BEEF-vdW run on In2Ga2BAs5 (C2) (remark: doubtful: it includes the strain energy of another functional's geometry) finished: E_f = -0.04 eV per atom